Calculated properties

| crystal | space group | method | result |
|---|---|---|---|
| Mn2 O6 Sr1 Y1 | Pmc21 | r²SCAN | enthalpy of formation -2.83 eV atom⁻¹ |
| Ca3 Lu4 O9 | C2/m | r²SCAN | modulus of elasticity in shear 65.4 GPa; tensile modulus 170 GPa |